Simulation summary

Q: What does r2SCAN meta-GGA give for CrHfAs2 (P-3m1) ((0001)-plane biaxial strain: +1%)?
A: The net magnetic moment is 0.00 μB/atom.

Q: What does r²SCAN+SOC give for CoPdCu2N (P4/mmm) (-1.5% biaxial strain in the (001) plane)?
A: The net magnetic moment is 0.35 μB/atom.

Q: What does r²SCANh give for CrTiSi3C5 (P3m1)?
A: The net magnetic moment is 0.20 μB/atom.

Q: What does TM give for AsCrF6 (R-3)?
A: The net magnetic moment is 0.38 μB/atom.

Q: What does HSE06 hybrid DFT give for Mn2FeIn (P4/mmm) (remark: doubtful: this method may have relaxed the cell to another structure than the given one)?
A: The net magnetic moment is 2.78 μB/atom.

Task: estimate the WC result for Au2CrO2 (P-3m1) ((0001)-plane biaxial strain: -0.5%) (remark: doubtful: the k-mesh, or the interpolation on it, may be too coarse).
Answer: net magnetic moment 0.54 μB/atom

Task: estimate the HSE06 hybrid DFT result for FeRu2In (R-3m).
Answer: net magnetic moment 0.00 μB/atom

Task: estimate the DFT (PBEsol) result for HfFe5S6 (P-31m) (remark: not the ground state).
Answer: net magnetic moment 0.47 μB/atom

Task: estimate the r2SCAN meta-GGA result for B2 MnPd (Pm-3m) ([110]–[001] shear strain: +5.4%) (remark: not the ground state).
Answer: net magnetic moment 2.29 μB/atom

Task: estimate the DFT (PBEsol) result for MgFeNi2C (P4/mmm).
Answer: net magnetic moment 0.02 μB/atom

Q: What does M06-SX give for Cu2FeSiSe4 (Fmm2)?
A: The net magnetic moment is 0.00 μB/atom.

Task: estimate the LDA+U result for Eu4SSe2Te (Cmmm).
Answer: net magnetic moment 3.50 μB/atom

Task: estimate the TM result for InGeCrF6 (P3) (same cell size and shape as InSnCrF6).
Answer: net magnetic moment 0.33 μB/atom

Task: estimate the DFT-LDA result for MnFeNi4Cu2N2 (I4/mmm) (remark: not the ground state).
Answer: net magnetic moment 0.65 μB/atom

Q: What does r2SCAN meta-GGA give for ordered GdNiSi2.5Ge0.5 (Amm2)?
A: The net magnetic moment is 1.41 μB/atom.

Task: estimate the r2SCAN meta-GGA result for Sc4FeRu3 (Im-3m).
Answer: net magnetic moment 0.29 μB/atom